r2SCAN+rVV10 gives AlN (11-20) grown on Sb2Te3 (0001) a work of separation of 0.47 J/m², a shortest distance across of 2.87 Å and an interface dipole of 0.45 eV.

r2SCAN+rVV10 with HSE06 band edges predicts that LaCuO3 (01-12) on ZnGa2Se4 (100) (remark: this method failed a lab check: a barrier's change between two metals on one substrate) has an electron barrier of 1.49 eV and a hole barrier of 0.94 eV.

DFT-r2SCAN gives NbC/AlGaN2 (000-1) an interface energy of -0.21 J/m².

r2SCAN+rVV10 predicts that Nb (110)/Ta3N5 (110) (pseudobrookite structure) (remark: this method failed its lab check) has a work of separation of 2.93 J/m², a work of adhesion (at most twice the metal's surface energy) of 2.93 J/m² and a contact angle of 80 degrees.

r2SCAN with HSE06 band edges predicts that Ta2AlC on ZnO(0001) (remark: this method failed its lab check) has an electron barrier of -0.67 eV and a hole barrier of 3.17 eV.

r2SCAN+rVV10 with HSE06 band edges gives the 2D heterostructure GaS/TiNBr (remark: this method failed a lab check: barrier for holes) a hole barrier from the lower sheet into the upper of -0.135 eV.

r2SCAN+rVV10 with HSE06 band edges predicts that cubic LaAlO3 (110) with an YScO3 (100) overlayer has a valence offset (film less substrate) of -0.30 eV and a conduction offset (film less substrate) of 1.13 eV.

DFT-HSE06 gives the interface of PtSi(110) on Si(111) (remark: an idealized interface; the same calculation in r2SCAN failed its lab check) an electron barrier of 0.56 eV and a hole barrier of 0.59 eV.